Simulation summary

Formula	Space group	Method	Atomic volume [A^3/atom]
Sc6AlB2Sb	No. 123	PBEsol	19.3